{"compound": "Nd2Cu(SO4)2(TeO3)2", "space_group": "P-1", "method": "r2SCAN", "bulk modulus [GPa]": 52}
{"compound": "F6 Ga1 Mg1", "space_group": "No. 225", "method": "r2SCAN", "bulk modulus [GPa]": 81}
{"compound": "Au1 Na3 O2", "space_group": "No. 136", "method": "r2SCAN", "bulk modulus [GPa]": 44}
{"compound": "In1 Ir1 Sc2", "space_group": "No. 123", "method": "r2SCAN", "bulk modulus [GPa]": 100}
{"compound": "Ir1 Ni3 Sc4", "space_group": "No. 47", "method": "r2SCAN", "bulk modulus [GPa]": 130}
{"compound": "Ir1 V9", "space_group": "No. 12", "method": "r2SCAN", "bulk modulus [GPa]": 218}
{"compound": "C13H7CdNO5", "space_group": "No. 2", "method": "r2SCAN+rVV10", "bulk modulus [GPa]": 26}
{"compound": "Zn3Al", "space_group": "Pmmm", "method": "r2SCAN", "bulk modulus [GPa]": 88}
{"compound": "Pb3TiO5", "space_group": "P21", "method": "r2SCAN", "bulk modulus [GPa]": 25}
{"compound": "Ba1 F1 N1 Sr1", "space_group": "No. 160", "method": "r2SCAN", "bulk modulus [GPa]": 51}
{"compound": "Hf4GaN2", "space_group": "Cmcm", "method": "r2SCAN", "bulk modulus [GPa]": 193}
{"compound": "Al1 In1 Y4 Zn2", "space_group": "No. 166", "method": "r2SCAN", "bulk modulus [GPa]": 65}
{"compound": "Hf1 Mo1 Pt1 Zr1", "space_group": "No. 99", "method": "r2SCAN", "bulk modulus [GPa]": 176}
{"compound": "AlZr3N2", "space_group": "P63/mmc", "method": "r2SCAN", "bulk modulus [GPa]": 177}
{"compound": "Au1 Hf1 Nb1 Zr1", "space_group": "No. 99", "method": "r2SCAN", "bulk modulus [GPa]": 138}
{"compound": "Bi1 Ca1 Mg2 N1", "space_group": "No. 123", "method": "r2SCAN", "bulk modulus [GPa]": 72}
{"compound": "Nb6Mo5Ga", "space_group": "Immm", "method": "r2SCAN", "bulk modulus [GPa]": 212}
{"compound": "Au2 Pt1 Sn3", "space_group": "No. 167", "method": "r2SCAN", "bulk modulus [GPa]": 103}
{"compound": "Hf3WAl8", "space_group": "R3m", "method": "r2SCAN", "bulk modulus [GPa]": 139}
{"compound": "Ba2CaB6O12", "space_group": "R-3", "method": "r2SCAN", "bulk modulus [GPa]": 56}
{"compound": "CrPd2Au6", "space_group": "C2/m", "method": "r2SCAN", "bulk modulus [GPa]": 154}
{"compound": "In1 Mg2 Si1 Sr1", "space_group": "No. 107", "method": "r2SCAN", "bulk modulus [GPa]": 47}
{"compound": "Co2FeSnO6", "space_group": "R3", "method": "r2SCAN+U", "bulk modulus [GPa]": 199}
{"compound": "Ag1 Hf1 Ni4", "space_group": "No. 216", "method": "r2SCAN", "bulk modulus [GPa]": 196}